First-principles data

Crystal; Space group; System; Method; Remark; Result
orthorhombic magnesium silicon nitride (100) surface; -; 13.2 Å thick film; DFT-PBE; -; valence band maximum below the vacuum level 4.78 eV
HfNb2VO8; No. 47; -; DFT (r2SCAN); -; theoretical Eg 0.00 eV
W2Mo5; -; (001) surface slab, roughly 10 Å in thickness, corresponding to a {411} face of the cubic parent; DFT (r2SCAN); -; N(E) within ~0.2 eV of EF 0.821 states/eV per atom
ScInAl2O6; No. 146; -; SevenNet-l3i5+D3(BJ) (machine-learned potential); -; "transverse sound velocity vt of the polycrystalline aggregate 4.334 km s⁻¹; θD^el 665.0 K"
GeSb2Se4; No. 166; neutral germanium monovacancy (VGe), periodic cell with 28 atoms; DFT-PBEsol; -; "average outward displacement of the defect's nearest neighbors -0.064 angstrom; largest host-atom relaxation distance 0.629 angstrom"
Mg6GaAl3O12; Cm; -; MACE-MPA-0 (machine-learned potential); -; average volume per atom 11.1 Å³/atom
MoSiC2; P-4m2; neutral Si-on-Mo antisite, 32-atom cell, from the pure elements; DFT-PBEsol; -; defect formation energy -1.67 eV
ordered Sc0.5Al0.5N; No. 123; neutral nitrogen monovacancy (VN) (next to 4 Al and 2 Sc), periodic cell with 64 atoms; DFT-PBEsol; -; "average outward displacement of the defect's nearest neighbors 0.075 angstrom; largest host-atom relaxation distance 0.130 angstrom"
3R-tungsten disulphide; No. 160; sulfur-site arsenic (AsS) (site 1 of 2), on 1 of 24 sublattice sites; DFT (LDA); doubtful: it includes the strain energy of another functional's geometry; energy of substitution 2.39 eV
CuGaAsBr (11-20) surface; No. 160; 8.1 Å thick film; DFT-PBE; -; theoretical Eg 1.35 eV
MgZn5O6; No. 156; oxygen-site chlorine (ClO) (site 1 of 6), on 1 of 24 sublattice sites; MACE-MPA-0 (machine-learned potential); -; energy of substitution 3.06 eV
TaPbSe2; No. 187; lead-site arsenic (AsPb), dopant: As, 25%; DFT-PBE; -; N(E) within ~0.4 eV of EF 0.335 states/eV per atom